Calculated properties

Q: What does TASK on r2SCAN+rVV10 geometries give for 2H-stacked WS$_2$ (P63/mmc) in which niobium substitutes for 4.17% of the tungsten atoms (impurity density 7.7×10²⁰ cm⁻³) (bulk layered structure, periodically repeated neutral impurities, r2SCAN+rVV10 lattice of the pure host, spin-orbit coupling not included) (remark: the same calculation in HSE06 missed its lab check)?
A: The m$_{opt}$ (pristine host, rigid-band model, equal hole density) is 0.760 m0 and the bare plasma frequency ω$_p$ of the pristine host under rigid-band p-type doping to the same carrier density is 1.18 eV.

Task: estimate the HSE06 on r2SCAN+rVV10 geometries result for 2H-WSe$_2$ (P63/mmc) containing 2.0×10²¹ cm⁻³ substitutional P_Se defects (6.25% of Se sites) (bulk layered structure, periodically repeated neutral impurities, r2SCAN+rVV10 lattice of the pure host, spin-orbit coupling not included) (remark: this method missed its lab check).
Answer: m$_{opt}$ (pristine host, rigid-band model, equal hole density) 0.838 m0 and bare plasma frequency ω$_p$ of the pristine host under rigid-band p-type doping to the same carrier density 1.82 eV

Task: estimate the DFT (r2SCAN) result for Sb-substituted Si (Fd-3m, dopant site fraction 3.12%, dopant density 1.5×10²¹ cm⁻³) (neutral dopants in a periodic supercell, undoped r2SCAN lattice parameters, without SOC) (remark: the same calculation in HSE06 missed its lab check).
Answer: optical effective mass m*$_{opt}$ from rigidly filling the undoped host's conduction band with as many electrons 0.369 m0 and unscreened plasma frequency ħω_p (rigid-band model of the undoped host, same electron density) 2.41 eV

Task: estimate the DFT (r2SCAN) result for Si (Fd-3m) with Tl on 1.56% of the Si sites (7.7×10²⁰ cm⁻³) (periodic array of neutral dopants, at the undoped r2SCAN lattice, no spin-orbit coupling) (remark: the same calculation in HSE06 missed its lab check).
Answer: m$_{opt}$ (pristine host, rigid-band model, equal hole density) 0.365 m0 and bare plasma frequency ω$_p$ of the pristine host under rigid-band p-type doping to the same carrier density 1.71 eV

Q: What does TASK on r2SCAN+rVV10 geometries give for 2H-stacked WS$_2$ (P63/mmc) in which arsenic substitutes for 1% of the sulfur atoms (impurity density 3.7×10²⁰ cm⁻³) (bulk layered structure, periodically repeated neutral impurities, r2SCAN+rVV10 lattice of the pure host, spin-orbit coupling not included) (remark: the same calculation in HSE06 missed its lab check)?
A: The m$_{opt}$ (pristine host, rigid-band model, equal hole density) is 0.686 m0 and the bare plasma frequency ω$_p$ of the pristine host under rigid-band p-type doping to the same carrier density is 0.860 eV.

Q: What does r2SCAN on r2SCAN+rVV10 geometries give for 2H-stacked WS$_2$ (P63/mmc) in which phosphorus substitutes for 1% of the sulfur atoms (impurity density 3.7×10²⁰ cm⁻³) (bulk layered structure, periodically repeated neutral impurities, r2SCAN+rVV10 lattice of the pure host, spin-orbit coupling not included) (remark: the same calculation in HSE06 missed its lab check)?
A: The m$_{opt}$ (pristine host, rigid-band model, equal hole density) is 0.712 m0 and the bare plasma frequency ω$_p$ of the pristine host under rigid-band p-type doping to the same carrier density is 0.844 eV.

Q: What does DFT (r2SCAN) give for crystalline silicon (Fd-3m) with 2.3×10²⁰ cm⁻³ of aluminum impurities occupying 0.463% of the lattice sites (neutral dopants in a periodic supercell, undoped r2SCAN lattice parameters, without SOC) (remark: the same calculation in HSE06 missed its lab check)?
A: The m$_{opt}$ (pristine host, rigid-band model, equal hole density) is 0.333 m0 and the bare plasma frequency ω$_p$ of the pristine host under rigid-band p-type doping to the same carrier density is 0.975 eV.

Q: What does DFT (r2SCAN) give for P63mc 4H-SiC with 0.781% substitution of Si by Ga (3.8×10²⁰ cm⁻³) (dopants: neutral and periodic, site: hexagonal, neighbors: 4 C, lattice: undoped r2SCAN, site symmetry: 3m, SOC: off) (remark: the same calculation in HSE06 missed its lab check; another form is close in energy, and other methods may prefer it)?
A: The m$_{opt}$ (pristine host, rigid-band model, equal hole density) is 1.19 m0 and the bare plasma frequency ω$_p$ of the pristine host under rigid-band p-type doping to the same carrier density is 0.663 eV.